formula; symmetry; system; functional; remark; result
Ga dangling bond (backed by three N) with added H near the interface of SiO2 on the polar faces of GaN; -; 0.7 Å inside GaN from interface 1, SiO2/GaN on the (0001) Ga face; HISS; "one site in one model; a lower structure may be missing; the passivant doesn't stay bonded at the defect; the defect moves or rebonds away from this site; not checked against measurements"; energy gain on capture of a free H atom (positive if bound) without change of the charge state +1 1.06 eV
gas-phase dissociative ionization e⁻ + OsCp2 → OsCp + Cp⁺ + 2 e⁻; -; -; PBE0-D3(BJ)//ωB97X-D3(BJ); "not checked against measurements; a structure keeps a stray imaginary mode"; 0 K thermochemical threshold energy 14.90 eV
diamond-structure Si (Fd-3m) in which As replaces 0.463% of the atoms (N_As = 2.3×10²⁰ cm⁻³); -; periodic charge-neutral doping, pristine r2SCAN lattice constants; DFT-r2SCAN; the same calculation in HSE06 missed its lab check; optical effective mass change with SOC relative to the value without SOC (undoped host, rigid bands, equal electron count) 0.0 %
O-site vacancy in amorphous quaternary In–Ga–Zn–O, In:Ga:Zn = 1:3:2; -; 168-atom cell, configuration 3; DD-PBE0; "a learned potential made the glass; not checked against measurements; the highest saddle's energy is only estimated"; percolation threshold energy for long-range hopping above the most stable site, charge state +2 1.32 eV
amorphous mixed oxide of indium, gallium and zinc in the atomic proportions 2:2:1; -; O atom (bonded to 1 In, 2 Ga and 1 Zn at 1.86 to 2.18 Å), pristine, quenched model 1; r2SCAN with semicore states; "such values missed their lab check; a learned potential made the glass"; ¹⁷O NMR quadrupolar coupling parameter C_Q -3.33 MHz
Mo(110) whose terrace holds 0.9 F atoms per nm²; -; etch step *MoF3 + *F → MoF4(g) (the Mo is an adatom, and takes F from the terrace), 1.12 nm^2 surface supercell; r2SCAN+rVV10; a structure isn't fully relaxed; QTAIM charge of the reacting F atom in the transition state -0.75 e
H-covered Si(001)-(2×1) with unrebonded SB step edges, apart from the reacting sites; -; "reaction C2H2(g) → C2H2* (addition to dangling bonds; one C atom bonds to each site) at two neighbouring atoms of a step's edge (bare Si and bare Si), periodic surface cell, 4.73 nm²"; r2SCAN+rVV10; not checked against measurements; reaction energy with the separated reactants as the zero of energy, to the product -3.35 eV
wz-GaN with a cation-site Lu concentration of 25%; -; zero stress, one Ga36Lu12N48 SQS supercell, best unconstrained minimum-energy path found for switching 48 f.u.; HSE06 on r2SCAN+rVV10 geometries; -; computed Eg (at the transition state) 2.9 eV
wz-Al0.83Sc0.17N with a cation-site Gd concentration of 12.5%; -; zero external stress, random alloy modelled by one Al34Sc8Gd6N48 SQS; DFT-HSE06; not checked against measurements; "a-axis length 3.285 Å; c lattice parameter 5.069 Å"
amorphous Si3N4 slab terminated by NH2 (4.3 nm⁻²) and NH (4.3 nm⁻²); -; "surface Si atom (bonded to 4 N, and to F of the adsorbate; 1.8 Å below the adsorbate-free surface's top heavy atom) beside reacted XeF2 (split into Xe (with no bond to the surface) and 2 × F (on Si)), adsorbed at an areal density of 0.86/nm²"; r2SCAN ΔSCF on r2SCAN+rVV10 geometries; "its lab check passed, but had no case like this; one small patch, and a learned potential made the glass; the surface is metastable, as it has a lower form; other products may be lower"; "Si 2p3/2 XPS peak position on a binding-energy scale zeroed at the adsorbate-free surface's vacuum level and calibrated with one measured line 105.55 eV; Si 2p3/2 core-level shift with respect to the substrate line 0.32 eV; Si 2p3/2 initial-state shift vs. the substrate line 0.22 eV; final-state relaxation term in BE(Si 2p3/2) − BE(substrate Si 2p3/2) 0.10 eV"
H_i in a-In-Ga-Zn-O (In:Ga:Zn = 1:1:2); -; 162-atom cell, configuration 5; r2SCAN + transition-state theory; "a learned potential made the glass; the activation energy is too high, to judge by measurements"; "log₁₀(D / cm² s⁻¹) in charge state +1 at 100 °C -18.7; log₁₀(D / cm² s⁻¹) in charge state +1 at 200 °C -15.0; log₁₀(D / cm² s⁻¹) in charge state +1 at 300 °C -12.7; log₁₀(D / cm² s⁻¹) in charge state +1 at 400 °C -11.0"
4H-SiC; P6_3mc; B_Si-H_i pair, 4H polytype, charge -1, spin 1/2, on the hexagonal site of Si, about C3v symmetry, nucleus: Si with 4 C at 1.87 to 1.91 Å, 2.55 Å from the atom with the most spin, mean of 3 alike; PBEsol on HSE06 geometries; -; Voronoi spin population of the atom 0.045 electrons
wurtzite AlN with Er on 41.7% of the cation sites; -; stress-free, one quasi-random Al28Er20N48 cell; r2SCAN+rVV10; -; "low-frequency dielectric constant for E ⊥ c, clamped cell 10.28; static relative permittivity εr along c at constant strain 13.23"
Zn in place of one Si atom 4.2 Å below the Ru/Si-terminated CsCl-type RuSi(110) surface; -; -; rev-vdW-DF2; -; "height of Zn relative to the top atomic plane of the clean surface -4.23 Å; off-center displacement of Zn 0.02 Å; Zn–Ru nearest-neighbour distance 2.57 Å; Zn–Si nearest-neighbour distance 2.88 Å; net Bader charge of Zn 0.42 e; greatest distance moved by a host atom 0.07 Å"
the reaction Al(CH3CH(CH2)CH3)3Cl* → Al(CH3CH(CH2)CH3)3* + Cl* on Al-terminated Al3Ta(110); -; -; rev-vdW-DF2; this method puts whole depositions too far uphill; ΔE_rxn (species adsorbed separately) 0.15 eV
acetylacetone (enol) adsorbed on α-cristobalite SiO2(101) with 2.4 OSiMe3 and 2.4 OH per nm²; -; coverage 0.61 per nm², reacted: C6H11O2 (with CH3 from the surface, on Si), 1 O-H bond opened and 1 O-H bond formed; ωB97M-V//r2SCAN+rVV10; "not checked against measurements; one of several forms of this termination; other products may be lower"; reactive adsorption energy from the gas (negative if exothermic) -1.69 eV